Within SCAN, K2MgGeSe4 [No. 121] (remark: doubtful) is found to have a hole effective mass m_h* harmonically averaged over directions of 0.865 mₑ.
Within DFT (PBEsol), SrAg2TeS [No. 63] is found to have a hole effective mass m_h* harmonically averaged over directions of 0.173 mₑ and a maximum zone-centre phonon frequency ω_max of the modelled cell of 254.7 cm-1.
Within rev-vdW-DF2, PbB2O3F2 [No. 157] (remark: doubtful) is found to have a hole effective mass m_h* harmonically averaged over directions of 1.750 mₑ.
Within DFT (PBEsol), Cs2CuAuI6 [No. 139] is found to have a hole effective mass m_h* harmonically averaged over directions of 0.297 mₑ, a modulus of rigidity (Hill average) of 6.33 GPa, an aggregate Young's modulus Y (VRH) of 16.42 GPa, an elastic tensor component C11 of 25.70 GPa and an elastic tensor component C12 of 13.16 GPa.
Within r2SCAN+D3(BJ)-ATM, CaHe2ZrF6 [No. 225] (remark: doubtful) is found to have a hole effective mass m_h* harmonically averaged over directions of 4.600 mₑ.
Within rVV10, an isolated sheet of SnBiSbTe4 [No. 10] (1 layer) (remark: doubtful) is found to have a hole effective mass m_h* harmonically averaged over directions of 0.414 mₑ.
Within r2SCAN+SOC, RbSnCl2I [No. 2] (remark: doubtful) is found to have a hole effective mass m_h* harmonically averaged over directions of 0.555 mₑ.
Within optB88-vdW, an isolated sheet of InRhF6 [No. 12] (2 layers) is found to have a hole effective mass m_h* harmonically averaged over directions of 4.723 mₑ.
Y2BiSbO6 [No. 146] was studied in mBJ (remark: doubtful), where its hole effective mass m_h* harmonically averaged over directions equals 4.180 mₑ.
Within TM, CsKCuBrCl6 [No. 119] (remark: doubtful) is found to have a hole effective mass m_h* harmonically averaged over directions of 0.487 mₑ.
Within optB88-vdW, Cs2SrZn2S4 [C2/m] (remark: doubtful) is found to have a hole effective mass m_h* harmonically averaged over directions of 0.869 mₑ.
Within DFT (r2SCAN), MgBeCd2Te4 [No. 8] is found to have a hole effective mass m_h* harmonically averaged over directions of 0.314 mₑ.
Within TASK, HfZrSnS6 [No. 146] is found to have a hole effective mass m_h* harmonically averaged over directions of 1.067 mₑ.
Within DFT (LDA), ordered MoSe0.5Te1.5 [No. 12] is found to have a hole effective mass m_h* harmonically averaged over directions of 2.378 mₑ.
Within DFT (r2SCAN), Cd3Zn2SeTe4 [Imm2] is found to have a hole effective mass m_h* harmonically averaged over directions of 0.228 mₑ.
Within DFT (r2SCAN), Hg3Te2S [No. 5] is found to have a hole effective mass m_h* harmonically averaged over directions of 1.007 mₑ.
PbSb2O6-type CaSb2O6 [P-31m] was studied in mTASK, where its hole effective mass m_h* harmonically averaged over directions equals 3.598 mₑ.
Within DFT (r2SCAN), ScIn3Si4O14 [R-3m] is found to have a hole effective mass m_h* harmonically averaged over directions of 1.318 mₑ, a modulus of rigidity (Hill average) of 121.3 GPa, an aggregate Young's modulus Y (VRH) of 315.3 GPa, a Poisson's ratio (Hill) of 0.299, a speed of sound (longitudinal, polycrystalline) of 8.560 km s⁻¹ and a shear sound speed (polycrystalline) of 4.580 km s⁻¹.
Ga2Al3N5 [Imm2] was studied in PBEsol+D3 (remark: doubtful), where its hole effective mass m_h* harmonically averaged over directions equals 0.874 mₑ.
Within DFT (PBEsol), Sr2BiSbO2Te3 [Cm] is found to have a hole effective mass m_h* harmonically averaged over directions of 0.305 mₑ and a formation energy referenced to the C2/m phases of Sr2Bi2O2Te3 and Sr2Sb2O2Te3 of -0.335 meV atom⁻¹.
Mg6S5Se [No. 12] was studied in r2SCAN+D3(BJ), where its hole effective mass m_h* harmonically averaged over directions equals 0.510 mₑ.
Within SCAN+rVV10, MgY2Te4 [No. 12] is found to have a hole effective mass m_h* harmonically averaged over directions of 0.387 mₑ.
MgLaNO [No. 26] was studied in DFT (r2SCAN) (remark: doubtful), where its hole effective mass m_h* harmonically averaged over directions equals 1.152 mₑ.
LiCu2TaS4 [No. 111] was studied in WC (remark: doubtful), where its hole effective mass m_h* harmonically averaged over directions equals 0.856 mₑ.
Within hybrid DFT (HSE06), BaTa2S6 [No. 12] is found to have a hole effective mass m_h* harmonically averaged over directions of 0.592 mₑ.
An isolated sheet of LaH2Cl [No. 166] (1 layer) was studied in r2SCAN+D4, where its hole effective mass m_h* harmonically averaged over directions equals 0.345 mₑ.
Ag2SiTe3 [Cc] was studied in r2SCAN+D3(BJ)-ATM, where its hole effective mass m_h* harmonically averaged over directions equals 0.217 mₑ.
Within DFT (LDA), LaFAt2 [R3m] is found to have a hole effective mass m_h* harmonically averaged over directions of 0.516 mₑ.
Within hybrid DFT (HSE06), BeZnMg6S8 [No. 38] (remark: doubtful) is found to have a hole effective mass m_h* harmonically averaged over directions of 0.631 mₑ.
Within DFT (PBEsol), MgZn5SSe5 [No. 6] is found to have a hole effective mass m_h* harmonically averaged over directions of 0.273 mₑ.
Within DFT (r2SCAN), MgZnHfO4 [No. 8] is found to have a hole effective mass m_h* harmonically averaged over directions of 1.160 mₑ and a formation energy referenced to the C2/m phases of Zn2HfO4 and Mg2HfO4 of 4.410 meV atom⁻¹.
AlGaSeSTe [No. 9] was studied in mBJ (remark: doubtful), where its hole effective mass m_h* harmonically averaged over directions equals 1.950 mₑ.